Computed values

Dy2Ni3B6 (Cmmm) by DFT-r2SCAN → interband imaginary permittivity ε″ at 3 eV 12, interband imaginary permittivity ε″ at 5 eV 6.2
Na2 O6 Si2 Zn1 (C2/c, #15) by r2SCAN shifted to the HSE06 gap → long-wavelength index of refraction 1.55, clamped-ion dielectric permittivity ε(∞) 2.39, real part of the complex refractive index at 589 nm 1.56, long-wavelength refractive-index anisotropy 0.022, refractive-index anisotropy at 589 nm 0.022, Vd 63
La4CSb2 (I4/mmm), 121Sb Mössbauer spectrum by r2SCAN+rVV10 → Sb isomer shift relative to InSb 1.36 mm/s, Mössbauer quadrupole coupling of antimony 3.87 mm/s, Vzz at the Sb nucleus -8.82 ×10²¹ V/m², asymmetry parameter η of the Sb EFG tensor 0.00
C28H18Br4CoF2N2O2 (C2, #5) by r2SCAN+rVV10 shifted to the HSE06 gap → refractive index at 589 nm for light polarized along b 1.75, RI at 589 nm (along c) 1.79, RI (589 nm, ⊥ bc plane) 2.06